Simulation summary

With r2SCAN on HSE06 geometries, we obtain for Co_Al in w-aluminum nitride (charge -1, spin 3/2, about C3v symmetry, nucleus: Al with 4 N at 1.84 to 1.91 Å, 3.06 Å from the atom with the most spin, mean of 3 alike) (remark: the isotropic part lacks core polarization) a ²⁷Al Fermi contact coupling A_iso of 1.57 MHz and a ²⁷Al anisotropic hyperfine constant b (A∥ = a + 2b) of 0.64 MHz.
With HSE06, we obtain for the v_Al-Hf_Al complex in α-alumina (charge -1, spin 1/2, about C1 symmetry, nucleus: Al with 6 O at 1.84 to 1.99 Å, 1.99 Å from the atom with the most spin) (remark: the isotropic part lacks core polarization) a ²⁷Al Fermi contact coupling A_iso of -12.0 MHz and a ²⁷Al anisotropic hyperfine constant b (A∥ = a + 2b) of 0.98 MHz.